Calculated properties

## α-AlF3(01-12) at its fivefold site, ligand transfer F* + CCl4 → Cl* + CFCl3, which hands Cl to a top Al atom (originally bonded to 5 F), 1.92 nm² cell
r2SCAN+rVV10 results
remark: the ligand ends on another atom
Cl-Al separation in the product between the intended bonding partners: 3.82 Å